{"compound": "rhombohedral In₄Al₃PAs₆", "space_group": "R3m", "method": "MACE-MPA-0 (machine-learned potential)", "elastic stiffness constant C44 [GPa]": 21.50, "polycrystalline Poisson's ratio ν (Hill average)": 0.321, "Vickers hardness predicted by an empirical model [GPa]": 3.836, "longitudinal sound velocity vl (polycrystalline) [km/s]": 4.572, "polycrystalline shear wave velocity [km/s]": 2.349, "Debye temperature from elastic constants [K]": 263.4}
{"compound": "tetragonal ordered Cd₀.₂₅Zn₀.₇₅O", "space_group": "P4̄m2", "method": "MACE-MPA-0 (machine-learned potential)", "elastic stiffness constant C44 [GPa]": 46.32, "polycrystalline Poisson's ratio ν (Hill average)": 0.371, "longitudinal sound velocity vl (polycrystalline) [km/s]": 5.239, "polycrystalline shear wave velocity [km/s]": 2.371, "Debye temperature from elastic constants [K]": 334.8}
{"compound": "cubic MgHf₂Ir", "space_group": "Fm3̄m", "method": "PBEsol", "elastic stiffness constant C44 [GPa]": 26.36, "direction-averaged ωp [eV]": 3.505, "⟨ρλ⟩ (orientational average) [10⁻¹⁶ Ω m²]": 12.30, "polycrystalline Poisson's ratio ν (Hill average)": 0.408, "longitudinal sound velocity vl (polycrystalline) [km/s]": 3.767, "polycrystalline shear wave velocity [km/s]": 1.483}
{"compound": "tetragonal Ti₃TaRu₄", "space_group": "P4/mmm", "method": "PET-OMat-S (machine-learned potential)", "elastic stiffness constant C44 [GPa]": 88.72, "polycrystalline Poisson's ratio ν (Hill average)": 0.305, "longitudinal sound velocity vl (polycrystalline) [km/s]": 5.828, "polycrystalline shear wave velocity [km/s]": 3.088, "Debye temperature from elastic constants [K]": 417.0}